Mg3Os2O8 (C2/m) by r2SCAN -> largest atomic magnetic moment 0.76 Bohr magnetons, μ_0M_s 0.00 T, FM stabilisation energy against the most favourable competing order -138 meV per magnetic atom
CoNi2 (P-3m1) by OFR2 -> largest atomic magnetic moment 1.79 Bohr magnetons, μ_0M_s 1.12 T, unsigned degree of spin polarisation at EF 71 %, FM stabilisation energy against the most favourable competing order 23 meV per magnetic atom
NiIrWO6 (Cmm2) by r2SCAN -> largest atomic magnetic moment 1.61 Bohr magnetons, μ_0M_s 0.00 T, FM stabilisation energy against the most favourable competing order -31 meV per magnetic atom
PbTcO3 (C2/c) by r2SCAN -> largest atomic magnetic moment 1.49 Bohr magnetons, μ_0M_s 0.00 T, FM stabilisation energy against the most favourable competing order -242 meV per magnetic atom
Fe2Ni3 (C2/m) by r2SCAN -> largest atomic magnetic moment 3.03 Bohr magnetons, μ_0M_s 1.68 T, unsigned degree of spin polarisation at EF 59 %, FM stabilisation energy against the most favourable competing order 88 meV per magnetic atom; vs observed: Fe0.4Ni0.6 (alloy, Fm-3m): saturation moment per atom 1.45 μB
alpha-CoSO4 by r2SCAN+U -> largest atomic magnetic moment 2.62 Bohr magnetons, μ_0M_s 0.00 T, FM stabilisation energy against the most favourable competing order -7 meV per magnetic atom; vs observed: ordered moment 3.3 μB (CrVO4 type, for Co)
Lu2C (P-3m1) by r2SCAN (remark: the magnetic order is undecided) -> largest atomic magnetic moment 0.02 Bohr magnetons, μ_0M_s 0.04 T, unsigned degree of spin polarisation at EF 46 %
AuGa24B7N32 (P1) by HSE06 (remark: the magnetic order is undecided) -> largest atomic magnetic moment 0.41 Bohr magnetons, μ_0M_s 0.03 T